DFT results

- wurtzite aluminum nitride in P6<sub>3</sub>mc, defect pair of Mg at the Al position and Li at the Al position, Q = 0, S = 3/2, point group ~Cs: r2SCAN on HSE06 geometries total spin-up minus spin-down population of the Al atoms 0.00 electrons, total spin-up minus spin-down population of the Li atoms 0.10 electrons, total spin-up minus spin-down population of the Mg atoms 0.01 electrons, total spin-up minus spin-down population of the N atoms 2.89 electrons
- α-Al2O3 in R-3c, Ca on Al's site, charge 0, spin 1/2, about C1 symmetry: PBEsol on HSE06 geometries total spin-up minus spin-down population of the Al atoms -0.01 electrons, total spin-up minus spin-down population of the Ca atoms 0.01 electrons, total spin-up minus spin-down population of the O atoms 0.99 electrons